Computed values

With PBE, we obtain for cobalt triphosphide (space group Im-3) (remark: doubtful) a DOS near EF (about ±0.4 eV) of 0.056 states/eV per atom. With LDA, we obtain for B4N3As (space group Pmm2) a DOS near EF (about ±0.4 eV) of 0.025 states/eV per atom. Calculations on lead on the nickel site (Pb_Ni) in melonite (nickel ditelluride) (1 in 9) with BLYP yield a DOS near EF (about ±0.4 eV) of 0.570 states/eV per atom. With LDA, we obtain for lead on the antimony site (Pb_Sb) in sudburyite (palladium antimonide) (space group P63/mmc) (1 in 16) a DOS near EF (about ±0.4 eV) of 0.432 states/eV per atom. Calculations on RuFeBiMnO6 (space group R3) with PBEsol (remark: not the ground state; doubtful: the average over energy may be far from the value at the Fermi level itself, and can even change the other way) yield a DOS near EF (about ±0.4 eV) of 0.655 states/eV per atom and a spin polarization near the Fermi level of -36.78 %. Calculations on CdZnTe2 (space group P4/mmm) with PBEsol yield a DOS near EF (about ±0.4 eV) of 0.388 states/eV per atom and an energy of mixing ΔE_mix (reference states: CdTe and ZnTe, both in space group Fm-3m) of 31.55 meV/atom. With PBEsol, we obtain for boron on the nitrogen site (B_N) (site 3 of 3) in ZrTi5N6 (space group P-3m1) (16.7% B) a DOS near EF (about ±0.4 eV) of 0.429 states/eV per atom. Calculations on HfZrN2 (space group P4/mmm) with r2SCAN yield a DOS near EF (about ±0.4 eV) of 0.294 states/eV per atom. Calculations on CrMo3CN3 (space group P3m1) with PBEsol yield a DOS near EF (about ±0.4 eV) of 0.458 states/eV per atom. Calculations on vanadium on the titanium site in Ti2ZrHfN4 (space group P-1) (1 in 8) with LDA yield a DOS near EF (about ±0.4 eV) of 0.406 states/eV per atom. Calculations on a neutral interstitial oxygen atom (O_i) in NiFe (space group R-3m) (32-atom cell) with r2SCAN+rVV10 yield a DOS near EF (about ±0.4 eV) of 0.794 states/eV per atom, a spin polarization near the Fermi level of -65.88 % and a highest spin moment of any atom of 2.816 μB. With optB88-vdW, we obtain for barium on the cesium site (Ba_Cs) in Hg2Cs (space group Fd-3m) (1 in 8) (remark: doubtful) a DOS near EF (about ±0.4 eV) of 0.604 states/eV per atom.